Computed values

| formula | symmetry | functional | result |
|---|---|---|---|
| Y2AgIn | Fm-3m, #225 | r2SCAN meta-GGA | CIELAB lightness 74; CIE a* 0.00; b* coordinate in CIELAB colour space 0.00; CIELAB chroma C* 0.00 |
| Li2ZnSnO4 | Pc, #7 | r2SCAN meta-GGA | electron occupation of the 3d subshell per zinc atom 10; centroid of the occupied Zn 3d PDOS (E_VBM = 0) -3.86 eV; electron occupation of the 5s subshell per tin atom 0.7; centroid of the occupied Sn 5s PDOS (E_VBM = 0) -5.69 eV; electron occupation of the 5p subshell per tin atom 1.0; centroid of the occupied Sn 5p PDOS (E_VBM = 0) -3.13 eV |
| Nb3Mo5 | Im-3m, #229 | r2SCAN meta-GGA | cell volume per atom 16.4 A^3/atom |
| InGa2Sn | P4/mmm | r2SCAN meta-GGA | B0 51 GPa |
| AgZr3S6 | R-3, #148 | r2SCAN meta-GGA | ΔHf -1.57 eV atom⁻¹ |
| CeRuAl | Pnma, #62 | r2SCAN meta-GGA | calculated bandgap 0.00 eV |
| Fe2CoGe | P4/mmm, #123 | r2SCAN meta-GGA | cell volume per atom 12.2 A^3/atom |
| Na2NpVO6 | C2/m, #12 | r2SCAN+U | electron occupation of the 6d subshell per neptunium atom 1.7; centroid of the occupied Np 6d PDOS (E_VBM = 0) -4.18 eV; electron occupation of the 5f subshell per neptunium atom 3.6; centroid of the occupied Np 5f PDOS (E_VBM = 0) -2.32 eV; electron occupation of the 3d subshell per vanadium atom 2.9; centroid of the occupied V 3d PDOS (E_VBM = 0) -3.20 eV |
| RuB2 | Pmmn | r2SCAN meta-GGA | 4d-projected local density of states at the Fermi level per eV per ruthenium atom 0.34; 2p-projected local density of states at the Fermi level per eV per boron atom 0.091 |
| CuHg2F8 | C2/m, #12 | r2SCAN meta-GGA | dNN(Cu–F) 1.80 Å; dNN(Hg–F) 2.18 Å |
| C20H40CuN6O8 | P-1, #2 | HSE06 hybrid DFT | calculated bandgap 4.04 eV |
| Pt2Cu2ZnGa2 | C2/m, #12 | r2SCAN meta-GGA | electron occupation of the 4s subshell per gallium atom 1.3; centroid of the occupied Ga 4s PDOS (EF = 0) -7.36 eV; electron occupation of the 4p subshell per gallium atom 2.6; centroid of the occupied Ga 4p PDOS (EF = 0) -4.54 eV |
| BaCaCuSi3 | Fmmm, #69 | r2SCAN meta-GGA | ε″ (interband, 3 eV) 14; ε″ (interband, 5 eV) 7.3 |
| TiMoAs4 | Cm, #8 | r2SCAN meta-GGA | reflectivity (450 nm) 52 %; reflectivity (550 nm) 50 %; reflectivity (633 nm) 52 %; reflectivity (650 nm) 53 % |
| titanium dibromide (TiBr2) | P63mc, #186 | HSE06 hybrid DFT | calculated bandgap 2.59 eV |
| Y6PdAs2Se3 | C2/m, #12 | r2SCAN meta-GGA | ε″ (interband, 3 eV) 6.2; ε″ (interband, 5 eV) 7.8 |
| MgAl11 | P6/mmm, #191 | r2SCAN meta-GGA | real dielectric function ε1(633 nm) -56; absorptive part ε2 of the complex permittivity for 633 nm light 19 |
| ScZrPdPt | F-43m | r2SCAN meta-GGA | electron occupation of the 3d subshell per scandium atom 1.7; centroid of the occupied Sc 3d PDOS (EF = 0) -2.82 eV; electron occupation of the 4d subshell per zirconium atom 3.0; centroid of the occupied Zr 4d PDOS (EF = 0) -2.84 eV; electron occupation of the 4d subshell per palladium atom 9.3; centroid of the occupied Pd 4d PDOS (EF = 0) -3.74 eV |
| TlMnGaSe3 | P21/m, #11 | r2SCAN+rVV10 | calculated bandgap 0.51 eV |
| Cu3ScTe3 | R-3 | r2SCAN meta-GGA | shear modulus 23.3 GPa; Young's modulus 60.8 GPa; ν 0.30; crystallographic density Dx 6.50 g/cc; bulk modulus of elasticity 51.5 GPa; universal anisotropy index (5G_V/GR + KV/KR − 6) 0.82 |
| NbSeSBr2 | P-1, #2 | r2SCAN+rVV10 | E_hull 2 meV per atom; E_coh 4.06 eV atom⁻¹; crystallographic density Dx 4.76 g/cc |
| Ra4CoRe2O12 | R-3m, #166 | HSE06 hybrid DFT | maximum absolute site-projected moment within Co spheres 2.69 μB |
| HfNb2Sb | Cmcm | r2SCAN meta-GGA | ΔHf -0.34 eV atom⁻¹ |
| Y2MgCu | Cmcm, #63 | r2SCAN meta-GGA | density of states at the Fermi level 0.82 per eV per atom |